{"compound": "WRh3", "space_group": "P63/mmc", "method": "AM05+SOC", "remark": "doubtful: it includes the strain energy of another functional's geometry", "formation energy [eV/atom]": -0.28}